Q: What does r2SCAN on HSE06 geometries give for a substitutional W impurity at the Si site in 4H-SiC (4H polytype, charge 0, spin 1, on the quasi-cubic site of Si, about C3v symmetry)?
A: The net spin on all the C atoms is 0.31 electrons, the net spin on all the Si atoms is 0.33 electrons and the net spin on all the W atoms is 1.36 electrons.

Q: What does ωB97M-V/SMD//B3LYP-D4 with 12 explicit outer waters give for the reaction [TiF5(H2O)]²⁻ + F⁻ ⇌ [TiF6]³⁻ + H2O in aqueous solution (remark: this method missed its lab check; the method's mean absolute error on like measurements is 1.8 log units)?
A: The log10 of the binding constant at 25 °C is -1.6 and the standard Gibbs energy of reaction at 25 °C is 9.0 kJ/mol.

Task: estimate the r2SCAN+rVV10 result for butanethiol adsorbed on Ru (0001), bare (1.01 nm² cell).
Answer: shortest distance from the molecule's S to the surface's Ru 2.30 Å and net Bader charge of the adsorbed molecule -0.01 e

Task: estimate the LC-ωPBE-D3(BJ)/SMD//B3LYP-D4 result for the aqueous cleavage of the Si-O bond of SiF3-OSi(OH)3 (a cluster model of SiO2) by HF2⁻ (3 further explicit waters, etchant at 1 mol/L, associative path) (remark: this method missed its lab check; in ωB97M-V/SMD it lies below a neighboring minimum, so is no barrier from that side).
Answer: Gibbs energy of the third transition state relative to the separated reactants (H transfer, 25 °C) -39.6 kJ/mol

Q: What does r2SCAN+rVV10 give for one Cr atom on free-standing graphene with a six-atom hole (one ring) whose 6 rim atoms each carry one H (remark: not checked against measurements; assumes that the spin changes freely)?
A: The barrier to pass through the sheet from where it lands is 1.49 eV.

Task: estimate the RPBE//rev-vdW-DF2 result for the reaction W(CH3)5* → W(CH3)4* + CH3* on W(110) (remark: no saddle, as the path falls straight to the products).
Answer: energy of the proposed path's top above the adsorbed reactant 0.00 eV

Q: What does r2SCAN on r2SCAN+rVV10 geometries give for an unsupported (001) nanosheet comprising 2 cationic layers of orthorhombic Pca21-Hf0.5Zr0.5O2 (polar axis c, Hf and Zr in alternate planes, 1×2 cell, with 1 × (O²⁻ added on the positive face and O²⁻ taken off on the negative face) per 53 Å² cell, faces named by its polarization as cut) (remark: not checked against measurements; the film left that phase as it relaxed, and what it became depends on the search)?
A: The excess energy per surface area (mean of both faces, relative to the crystal) is 1.227 J/m², the energy relative to the bulk monoclinic (P21/c) phase is 1068.3 meV per cation and the vacuum level at the polarization's positive face minus that at its negative face is 0.00 eV.

Q: What does a collision-limit estimate on PBE0-D3(BJ) give for the gas-phase reaction Hf(MeCp)2Me(OMe) → Hf(MeCp)2Me + OMe (remark: not checked against measurements)?
A: The log10 of an upper bound on the high-pressure rate constant in s⁻¹ (200 °C) is -27.1, the log10 of an upper bound on the high-pressure rate constant in s⁻¹ (300 °C) is -19.0 and the log10 of an upper bound on the high-pressure rate constant in s⁻¹ (400 °C) is -13.3.

Task: estimate the RPBE on rescaled r2SCAN geometries result for an additional C atom in a-Ru50Ta50 (in one cell, at the highest saddle of the easiest endless path, with nearby atoms Ru 1.92, Ru 2.05, Ta 2.07, Ta 2.16 Å away, without zero-point energy) (remark: not checked against measurements; for H in metallic glasses such barriers are mostly above the measured ones; a learned potential made the glass).
Answer: activation energy of permeation (per atom, from diamond) 1.10 eV and activation energy of diffusion 2.00 eV

Task: estimate the r2SCAN+rVV10 result for erbium-doped tetragonal Hf0.5Zr0.5O2 (space group P42/nmc) with Er on 6.25% of its cation sites and compensating vacancies on 1.56% of its O sites (clamped to the polar phase's (111) plane at +2% biaxial strain, in its own lowest orientation, one quasi-random Hf15Zr15Er2O63 cell) (remark: the tetragonal cell is distorted, and is tetragonal only on average).
Answer: mean Born effective charge of Er 3.95 e, mean Born effective charge of Hf 5.18 e, mean Born effective charge of Zr 5.32 e and mean Born effective charge of O -2.63 e

Task: estimate the ωB97M-V//ωB97X-D3(BJ) result for the gas-phase dissociative ionization e⁻ + 1,3,5-C6H3F3 → C6H2F3 (SMILES Fc1[c]c(F)cc(F)c1) + H⁺ + 2 e⁻ (parent molecule: 1,3,5-trifluorobenzene).
Answer: thermochemical threshold energy at 0 K 18.56 eV

Task: estimate the LC-ωPBE-D3(BJ)/SMD//B3LYP-D4 result for the scission of the Si-N bond of Si(NH2)2F-NH2 (a Si3N4 model cluster) by HF2⁻ in aqueous solution (3 further explicit waters, etchant at 1 mol/L, associative path) (remark: this method missed its lab check).
Answer: Gibbs energy of the reactant complex relative to the separated reactants (25 °C) 32.6 kJ/mol, Gibbs energy of the first transition state relative to the separated reactants (Si-F forms, 25 °C) 41.6 kJ/mol, Gibbs energy of the first intermediate relative to the separated reactants (adduct, 25 °C) -29.5 kJ/mol, Gibbs energy of the second intermediate relative to the separated reactants (adduct, 25 °C) -30.2 kJ/mol, Gibbs energy of the second transition state relative to the separated reactants (Si-N breaks, 25 °C) -1.9 kJ/mol and Gibbs energy of the product complex relative to the separated reactants (25 °C) -62.5 kJ/mol

Task: estimate the LDA result for ZrO2 with the monoclinic P21/c structure, Ba acceptors on 3.12% of the cation sublattice, O-site vacancies (1.56%) providing charge compensation (clamped to the polar phase's (001) plane at -3% biaxial strain, in its own lowest orientation, one quasi-random Zr31BaO63 cell) (remark: not checked against measurements).
Answer: energy relative to the polar Pca21 film -12.8 meV per formula unit

Task: estimate the scalar-relativistic Hartree-Fock result for an isolated pair of neutral Ge and Sr atoms (lowest electronic state found, relative to the separate atoms) (remark: not checked against measurements).
Answer: interaction energy (0.3 Å apart) 7851.0 eV, interaction energy (0.35 Å apart) 5287.3 eV, interaction energy (0.4 Å apart) 3693.5 eV, interaction energy (0.45 Å apart) 2630.0 eV, interaction energy (0.5 Å apart) 1935.4 eV and interaction energy (0.6 Å apart) 1086.2 eV

Task: estimate the rev-vdW-DF2//r2SCAN+rVV10 result for CO adsorbed on amorphous InGaZnO4 with 6.9 OH per nm² (coverage 0.86 per nm², intact) (remark: not checked against measurements; one small patch, and a learned potential made the glass; the surface is metastable, as it has a lower form; at best metastable, as a reacted form is lower in r2SCAN+rVV10; a bond of the surface opens).
Answer: adsorption energy (negative if bound) -0.42 eV

Task: estimate the r2SCAN+rVV10 result for the etch step (*Ge)(*GeH)(*Si)Si(OH) + H2O(g) + H2O(g) → (*GeH)(*Si)Si(OH)2 + *GeH + H2O(g) (H2O breaking the Si-Ge back bond, with a second H2O as the proton's relay) on Si0.5Ge0.5(100) with coadsorbed OH (on every dimer Si) and H (on every dimer Ge) in an alternating-side pattern along the row (at the Si that starts bonded to O at 1.66, Si at 2.36, Ge at 2.39 and Ge at 2.47 Å, whose 2.39 Å bond breaks, 1.22 nm² cell) (remark: its k-points omit Γ, so the gap may be too wide; one random arrangement of the alloy).
Answer: highest occupied level of the slab (before the step, relative to vacuum) -4.72 eV, lowest unoccupied level of the slab (before the step, relative to vacuum) -3.24 eV and highest occupied level of the slab (after the step, with any gaseous product gone, relative to vacuum) -4.73 eV

Q: What does r2SCAN+rVV10 give for wurtzite GaN with Lu on 4.17% of the cation sites (stress-free, one quasi-random Ga46Lu2N48 cell, lowest unconstrained path found for polarization reversal in 48 formula units) (remark: not checked against measurements)?
A: The switching barrier is 114.9 meV per formula unit.

Task: estimate the r2SCAN+rVV10 result for Ni in an interstitial position in 2H-WSe2.
Answer: Bader charge of the Ni atom (defect charge +1) 0.32 e and Bader charge of the Ni atom (defect charge 0) 0.21 e

Q: What does PBE0-D3(BJ)//ωB97X-D3(BJ) give for the gas-phase dissociation SiH3(CF3) → SiH2(CF3) + H (remark: not checked against measurements)?
A: The bond dissociation energy at 0 K is 3.75 eV.

Q: What does r2SCAN+rVV10 give for a gain peak (mostly the Si-H stretch of SiH2 bonded to C and Ge) in the infrared difference spectrum (after less before, reacting groups only, field normal to the surface, 20 cm-1 line width) of the step SiH3CH3(g) → SiH2CH3* + H* (at the two atoms of one dimer (bare Si and bare Ge)) on clean Si(001)-(2×1) surface (2.4 nm² cell) (remark: the product may have lower forms)?
A: The harmonic wavenumber is 2206 cm-1.

Q: What does LDA give for antipolar Pbca-HfO2 with 6.25% of the host cations replaced by calcium and 6.25% by molybdenum (stress-free, one quasi-random Hf28Ca2Mo2O64 cell) (remark: not checked against measurements)?
A: The shortest edge of the pseudocubic cell is 4.955 Å, the middle edge of the pseudocubic cell is 5.012 Å and the longest edge of the pseudocubic cell is 5.174 Å.

Q: What does LC-ωPBE-D3(BJ)/SMD//B3LYP-D4 give for the aqueous cleavage of the Ge-N bond of Ge(OH)3-NH2 (a cluster model of the oxidised surface of a nitride of Ge) by HF2⁻ (3 further explicit waters, etchant at 1 mol/L, associative path) (remark: this method missed its lab check)?
A: The Gibbs energy of the product complex relative to the separated reactants (25 °C) is -13.0 kJ/mol.

Task: estimate the r2SCAN+rVV10 result for the bcc W(110) / one sheet of graphene / bcc W(110) junction (listed from the bottom up, matched at 8:11:8 surface cells, strained by up to 2%, each crystal's close-packed rows turned from the last one's by 11° then 11°, taking the sheet's zigzag rows) (remark: an idealized interface; a layer is distorted or partly rebuilt).
Answer: interlayer spacing (between the graphene and the upper W) 2.61 Å and shortest C-W distance (between the graphene and the upper W) 2.23 Å

Task: estimate the r2SCAN result for a Ga atom (bonded to 5 O; 2.84 Å from the defect) at interstitial H (charge -1; as H on metal; nearest metals In at 1.8 Å, In at 2.0 Å, Ga at 2.8 Å, In at 3.0 Å and In at 3.6 Å) in amorphous In-Ga oxide (In:Ga = 1:2) (remark: not checked against measurements; a learned potential made the glass; usually not the lowest form at this charge; includes a lasting rearrangement of the glass; without the cell's charged background, about 0.2 eV higher per unit of positive charge; with the core hole its sign may differ).
Answer: initial-state Ga 1s binding-energy shift (relative to its element's mean in the defect-free film) -0.54 eV and initial-state Ga 1s binding-energy shift (relative to the same atom without the defect) -0.14 eV